DFT results

formula; symmetry; functional; 3D migration barrier of interstitial H (HSE06) [eV]
TaBO4; I41/amd; a search for hops corrected in HSE06 (with a learned potential, which alone relaxed some or all structures); 0.969
LiNbO3-type ZnGeO3; -; a search for hops corrected in HSE06 (with a learned potential, which alone relaxed some or all structures); 0.827
cubic Ti3Zn2O8; -; HSE06 (on a learned potential's structures, which DFT didn't relax again where its forces were small, with any size correction from that potential's own relaxations, and in HSE06's lattice); 1.107
Sc3GaO6; R-3; HSE06 (on a learned potential's structures, which DFT didn't relax again where its forces were small, with any size correction from that potential's own relaxations, and in HSE06's lattice); 0.873
VScO3; Pnma; a search for hops corrected in HSE06 (with a learned potential, which alone relaxed some or all structures); 0.793
MgGeO3 ilmenite; -; HSE06 (on a learned potential's structures, which DFT didn't relax again where its forces were small, with any size correction from that potential's own relaxations, and in HSE06's lattice); 0.872